Calculated properties

crystal & symmetry & system & method & remark & interaction energy of the pair (negative for attraction) [eV] \\
\hline
BaRh$_4$SO$_7$ & R-3m & far pair & OFR2 & doubtful: it includes the strain energy of another functional's geometry & -0.050 \\
Nb$_8$FeS$_9$ & P1 & middle pair & HSE06 & doubtful: it includes the strain energy of another functional's geometry & 0.309 \\
Zn25Fe2Se27 & R3m & far pair & r²SCAN & doubtful: the cells may differ in a second way, such as a distortion that only some of them made, so their differences needn't come from the stated change & -0.031 \\
Ge$_3$Bi$_{10}$Se$_2$Te$_{21}$ & Cm & middle pair & GAM & doubtful: it includes the strain energy of another functional's geometry & -0.336 \\